With B3LYP-D4/C-PCM, we obtain for the aqueous oxidation of the Ge-Ge bond of GeH2(GeH3)-GeH3 (a cluster model of germanium) by H2O2 with F⁻ (3 further explicit waters, etchant at 1 mol/L, its parts already together, one-step oxidation) (remark: this method missed its lab check; ωB97M-V's barriers for Ge and SiGe are far above those from measured etch rates) a ΔG at 25 °C from the lower to the upper of the two points defining the ωB97M-V barrier of 143.1 kJ/mol.
With r2SCAN+rVV10, we obtain for the etch step *OH + *OH → *O + H2O(g) (H2O forming from OH and a neighbouring OH; once the site has reacted with 2 HCl) on bare (10-10) face of hexagonal wurtzite ZnO (A = 1.34 nm² per surface cell) (remark: not checked against measurements; a better way to the gas may need less; the initial surface may have a lower form) an overall activation barrier including product desorption (maximum energy increase from any state to a subsequent one) of 2.33 eV.
Calculations on the reaction Ir(CH2CHCCH2)(Cp)* → Ir(Cp)* + CH2CHCCH2* on Ir(111) with harmonic transition-state theory on optB88-vdW//rev-vdW-DF2 (remark: the same calculation in rev-vdW-DF2 missed its lab check on barriers) yield a log10 of the forward rate constant in s⁻¹ at 200 °C of 11.6, a log10 of the forward rate constant in s⁻¹ at 300 °C of 11.8, a log10 of the forward rate constant in s⁻¹ at 400 °C of 12.0 and a log₁₀(k_−1/s⁻¹), reverse step, per site with θ = 1 for each reacting adsorbate, T = 300 °C of 8.7.
With r2SCAN+rVV10, we obtain for HfCl4 adsorbed on a full inhibitor layer of CF3COOH (bound by CF3COOH + OH* → C2O2F3* + H2O; 4.2 per nm²), less one molecule per cell, on amorphous HfO2 with 6.7 OH per nm² (1.19 nm² cell) (remark: not checked against measurements; one patch of a glass that a learned potential made) a molecular adsorption energy (negative if bound) of -0.81 eV.
Calculations on a phosphorus-on-fluorine substitution (P_F) in tetragonal MgF2 (each chemical potential set to the energy per atom of the pure element) with rev-vdW-DF2 with HSE06 band edges (remark: an unsure finite-size correction; not checked against measurements) yield a defect formation energy E^f for a mid-gap Fermi level of 9.84 eV and an equilibrium charge state for a mid-gap Fermi level of 2 e.
With r2SCAN+rVV10, we obtain for palladium cluster (n = 2) on a monolayer WSe2 support (putative global minimum, unreacted with the surface) (remark: this method missed its lab check) a −E_form per atom of the adsorbed cluster, relative to isolated adatoms (positive = stable) of 0.07 eV, an energy to remove one atom from the cluster as an isolated adatom of 0.14 eV and a mean adsorption energy per atom relative to free atoms (positive = exothermic) of 2.32 eV.
Calculations on the rubidium–lead neutral-atom pair in isolation (zero of energy at infinitely separated atoms, lowest electronic state obtained) with scalar-relativistic ωB97M-V (remark: not checked against measurements; lacks spin-orbit coupling, which matters here) yield a pair potential V(r) at r = 1.8 Å of 14.64 eV, a pair potential V(r) at r = 2 Å of 7.308 eV, a pair potential V(r) at r = 2.2 Å of 3.535 eV, a pair potential V(r) at r = 2.4 Å of 1.585 eV, a pair potential V(r) at r = 2.6 Å of 0.198 eV and a pair potential V(r) at r = 2.8 Å of -0.600 eV.
Calculations on the reaction CHC(CH)N* → CHCCH* + N* on Si-terminated CoSi2(111) precovered with 16.1 Si per nm² (1.12 nm² cell) with harmonic transition-state theory on RPBE//rev-vdW-DF2 (remark: the surface itself rearranges; the products may have a lower form, or attract) yield a log₁₀(k_−1/s⁻¹), reverse step, per site with θ = 1 for each reacting adsorbate, T = 300 °C of 2.0.